## As1 Ir4 Sb3 Se4 (space group R3)
SCAN results
harmonic average of the effective mass of holes over crystal directions: 0.387 mₑ

## Al3 In1 Sb4 (space group Pmm2), -0.8% uniaxial deformation along [100]
PBEsol results
atomic volume: 30 Å3/atom

## Al2B2P3As (space group P3m1), +3% shear strain between [0001] and [11-20]
PBEsol results
density of states within about 0.2 eV of the Fermi energy: 0.086 states/eV per atom
E_strained − E_unstrained: 1.767 meV per atom
stress in shear: 1.161 GPa

## Ni1 Ru1 Zn2 (space group P4/mmm)
r²SCAN+rVV10 results
ΔEf: -0.1 eV/atom

## Li2Al2Se3Te (space group C2)
r²SCAN+D3(BJ)-ATM results
remark: doubtful
harmonic average of the effective mass of holes over crystal directions: 0.618 mₑ

## WC-type ruthenium monoboride, +1.2% equibiaxial strain in (11-20)
HSE06 results
atomic volume: 10 Å3/atom

## Ir1 Rb1 Se2 (space group R3m)
PBEsol results
second-order elastic constant C13: 35.51 GPa
second-order elastic constant C33: 79.47 GPa
second-order elastic constant C44: 27.30 GPa
isotropic Poisson ratio (VRH): 0.275
longitudinal sound velocity vl (polycrystalline): 3.740 km s⁻¹
speed of sound (shear waves, polycrystal): 2.084 km s⁻¹

## As1 K1 Te2 (space group R3m)
r2SCAN results
D_calc: 4.720 g/cm³
mean distance to the closest neighbouring atom: 3.081 Å
a: 4.265 Å
c: 24.73 Å
average K-site bond length (6 nearest neighbors): 3.534 Å

## Au1 Ca4 (space group Pm-3m)
PET-OMat-S (machine-learned potential) results
lowest q = 0 optical phonon frequency ν_opt (minus sign if imaginary): 36.88 cm⁻¹

## Br6 Rb2 Zr1 (space group Fm-3m)
r2SCAN results
ΔEf: -2.0 eV/atom

## BaSrSe2O6 (space group R-3), +1.5% uniaxial strain along [1-100]
MACE-MPA-0 (machine-learned potential) results
atomic volume: 19 Å3/atom

## In4AlAs5 (space group I-4m2)
r2SCAN results
D_calc: 5.244 g/cm³
mean distance to the closest neighbouring atom: 2.592 Å
a: 4.257 Å
c: 30.09 Å
average As-site bond length (4 nearest neighbors): 2.608 Å

## Cs1 P1 Sr1 (space group P4/nmm)
SCAN+rVV10 results
harmonic average of the effective mass of holes over crystal directions: 1.056 mₑ

## Ta4 W5 (space group P-3m1)
PBEsol results
electron-phonon resistivity at 300 K: 5 micro-ohm cm

## ScSbSeTe2 (space group C2/m)
PET-MAD-S 1.6+D3(BJ) (machine-learned potential) results
ΔEf: -1.0 eV/atom

## Al5 As2 Sb3 (space group I-4m2)
PBEsol results
harmonic average of the effective mass of holes over crystal directions: 0.183 mₑ
shear modulus (VRH average): 32.04 GPa
aggregate Young's modulus Y (VRH): 81.58 GPa
second-order elastic constant C11: 109.2 GPa
second-order elastic constant C12: 25.90 GPa